First-principles data

With DD-PBE0 on HSE06 geometries, we obtain for the C-H pair (C_B–H_i) in h-boron nitride in P63/mmc (at the measured lattice, charge +1, spin 1/2, about C3v symmetry, nucleus: H with 1 C at 1.20 Å, part of the defect and with the most spin) (remark: this charge is never the stable one) an isotropic hyperfine constant a of the ¹H nucleus of 480 MHz, a ¹H dipolar hyperfine coupling T (A∥ = a_iso + 2T) of 16.6 MHz and a local spin population from Voronoi analysis of 0.176 electrons.